Task: estimate the r²SCAN+rVV10 result for a freestanding (101)-oriented ZrO2 thin film 4 cation layers thick, cut from the ferroelectric orthorhombic Pca2_1 phase (P ∥ c, 1×2 cell, 1 O²⁻ moved (P− face → P+ face) per 74 Å²) (remark: not checked against measurements; it may have no barrier to the lower form; only metastable).
Answer: fraction of the bulk polar displacement present at the slab centre, along the bulk polar direction 128 %, mid-film cation–anion polar displacement (in-plane magnitude) 0.237 Å and polar displacement Δz (cation minus anion) in the central layers of the slab, toward the positive surface 0.288 Å